Calculated properties

Within PBEsol, chlorine displaced off-center from the aluminum lattice site in Mo3Al8 (C2/m, #12) (the 4i Al site whose nearest neighbor is Al at 2.65 Å, cell with β = 101°) (remark: not checked against measurements) is found to have a formation energy relative to that of Cl's most stable site (extreme Al-rich limit, where a native defect costs no energy) of 2.89 eV, a formation energy relative to that of Cl's most stable site (extreme Mo-rich limit, where a native defect costs no energy) of 0.58 eV and a formation energy relative to that of Cl's most stable site (chemical potentials midway between their two extremes) of 1.21 eV. Within r²SCAN, interstitial Cl in Al6Re (Cmcm) (remark: not checked against measurements; a lower pair with a displaced host atom isn't counted; a host atom left its site as it relaxed) is found to have a formation energy relative to that of Cl's most stable site (extreme Al-rich limit, where a native defect costs no energy) of 0.66 eV, a formation energy relative to that of Cl's most stable site (extreme Re-rich limit, where a native defect costs no energy) of 0.00 eV and a formation energy relative to that of Cl's most stable site (chemical potentials midway between their two extremes) of 0.00 eV.